- Mg5InAl (space group C2/c, #15): r2SCAN width of the hyperbolic region 0.00 eV, ⟨ε2^inter⟩ (800–2500 nm) 65
- Sc4Ni3Cu (space group P4/mmm): r2SCAN width of the hyperbolic region 0.00 eV, ⟨ε2^inter⟩ (800–2500 nm) 18
- BaCu5Al2 (space group Immm, #71): r2SCAN width of the hyperbolic region 0.00 eV, ⟨ε2^inter⟩ (800–2500 nm) 48
- Zr4C2BiSb (space group P-6m2, #187): r2SCAN width of the hyperbolic region 0.00 eV, ⟨ε2^inter⟩ (800–2500 nm) 30
- LaPdHg (space group P-62m, #189): r2SCAN width of the hyperbolic region 0.00 eV, ⟨ε2^inter⟩ (800–2500 nm) 36
- Sc2Ga8Al (space group P4/mmm): r2SCAN width of the hyperbolic region 0.00 eV, ⟨ε2^inter⟩ (800–2500 nm) 63
- Mg5Ni (space group C2/m, #12): r2SCAN width of the hyperbolic region 0.00 eV, ⟨ε2^inter⟩ (800–2500 nm) 45
- RuAuAl2 (space group Cmmm): r2SCAN width of the hyperbolic region 0.00 eV, ⟨ε2^inter⟩ (800–2500 nm) 21
- HfGa2Ge (space group I4/mmm, #139): r2SCAN width of the hyperbolic region 0.00 eV, ⟨ε2^inter⟩ (800–2500 nm) 35
- ordered Ta2.5Nb2.5Mo (space group C2/m, #12): r2SCAN width of the hyperbolic region 0.00 eV, ⟨ε2^inter⟩ (800–2500 nm) 27
- YCo2Ga2 (space group P4/nmm, #129): r2SCAN width of the hyperbolic region 0.00 eV, ⟨ε2^inter⟩ (800–2500 nm) 45
- Sc3Zr3PdTe2 (space group P-62m, #189): r2SCAN width of the hyperbolic region 0.00 eV, ⟨ε2^inter⟩ (800–2500 nm) 35
- Ni2CuZn5 (space group I4/mmm, #139): r2SCAN width of the hyperbolic region 0.00 eV, ⟨ε2^inter⟩ (800–2500 nm) 12
- Sr3Ni2Sn3 (space group C2/m): r2SCAN width of the hyperbolic region 0.00 eV, ⟨ε2^inter⟩ (800–2500 nm) 33
- Zr2Pd3Ga4 (space group Cmce, #64): r2SCAN width of the hyperbolic region 0.00 eV, ⟨ε2^inter⟩ (800–2500 nm) 45
- SrCuGa2 (space group Cmcm): r2SCAN width of the hyperbolic region 0.00 eV, ⟨ε2^inter⟩ (800–2500 nm) 23